| compound | symmetry | case | method | remark | result | experiment |
|---|---|---|---|---|---|---|
| ZrTa2C3 | Pmmn | - | MACE-MPA-0 (machine-learned potential) | - | average volume per atom 11.7 Å³ per atom | - |
| SnGe3S2Se2 | Pm | neutral Ge-on-Se antisite (site 1 of 3), 32-atom cell, from the pure elements | rVV10 | - | E_f 2.22 eV | - |
| ordered NiGe0.5Si0.5 | Pmc2_1, no. 26 | (0 1 0) facet, 16.9 Å film | BLYP | - | DOS within ~0.2 eV of E_F 0.420 states/eV per atom | - |
| Mg2ZnCl6 | C2/m | - | PBE+D3(BJ) | - | mean interlayer distance 5.824 Å | - |
| chalcopyrite CuGaSe2 | I-42d | (110) surface, 7.9 Å film | PBE | - | EA 4.00 eV | CuGaSe2 (I-42d): electron affinity = 4 eV |
| LaBiAl2O6 | P4_2/mcm, no. 132 | - | PBEsol | - | average volume per atom 10.7 Å³ per atom | - |
| ordered Si0.5Ge0.5 | P2_1/m, no. 11 | arsenic substituting for germanium (next to 3 Ge and 1 Si), under +2% of biaxial strain in the (001) plane ({110} on the underlying cubic axes), 1 in 16 | r²SCAN | doubtful: it includes the strain energy of another functional's geometry | energy of substitution 0.64 eV | - |
| anti-CdCl2-type Cs2O | - | (11-20) facet, 10.3 Å film | SCAN | - | EA 1.13 eV | Cs2O (R-3m): electron affinity = 0.6 eV (approximate) |
| W4S3O5 | - | neutral S vacancy (site 1 of 2) in a sheet, 36-atom cell | PBE | doubtful | VBM depth below vacuum 5.21 eV | - |
| ordered In0.5Ga0.5Se | R3m, no. 160 | 2D slab, 1 layer | LDA | - | calculated band gap 1.45 eV | - |
| ordered Ga0.5Al0.5N | P3m1, no. 156 | (11-20) facet, 7.9 Å film | PBE | - | calculated E_g^dir 2.197 eV | - |
| FeCo3B2 | Fmm2, no. 42 | (1 1 0) facet, 3.6 Å film | PBE | - | DOS within ~0.2 eV of E_F 0.768 states/eV per atom; spin polarization P close to the Fermi level -53.54 %; maximum spin magnetic moment on a single atom 2.565 μ_B | - |
| AgAlCl4 | C2/m, no. 12 | 2D slab, 1 layer | PBE+D3 | doubtful: it includes the strain energy of another functional's geometry | heat of formation -1.20 eV per atom | - |
| ordered Sn0.5Ge0.5O2 | P2_1/c, no. 14 | (0 1 0) facet, 9.4 Å film | PBE+D3(BJ) | - | VBM depth below vacuum 7.97 eV | - |
| InGaAlAs3 | P3m1, no. 156 | neutral arsenic-on-gallium antisite defect, 24-atom cell | PBE | - | average outward relaxation of the first-neighbor shell around the defect 0.097 Å; greatest distance moved by any host atom 0.116 Å | - |
| Ti2CN | R-3m, no. 166 | - | PBEsol | - | DOS within ~0.2 eV of E_F 0.321 states/eV per atom; average Fermi velocity 6.170 10⁵ m/s | - |